Computed values

formula & symmetry & case & theory & result \\
\hline
PtCoO2 delafossite & - & Ag substitutional on Pt, 25% Ag-doped & AM05 & density of states within about 0.4 eV of the Fermi level 0.407 states/eV per atom \\
Al1 Co3 Si5 & P-1, no. 2 & neutral vacancy on the Al sublattice, simulation box of 36 atoms & vdW-DF3-opt1 & density of states within about 0.4 eV of the Fermi level 0.504 states/eV per atom \\
Mn2 Pd5 Sb1 & Pbam, no. 55 & neutral antisite Sb on the Mn sublattice, simulation box of 32 atoms & PBEsol & density of states within about 0.4 eV of the Fermi level 0.484 states/eV per atom; spin polarisation near the Fermi level -2.11 %; net spin moment of the cell 4.709 μB; largest spin moment on one atom 4.053 μB \\
Al6 Hf1 Sc2 Zr3 & Imm2, no. 44 & - & PBEsol & density of states within about 0.4 eV of the Fermi level 0.766 states/eV per atom; energy of mixing from ScZr2Al3 and ScHf2Al3 in the Imma structure 2.540 meV/atom \\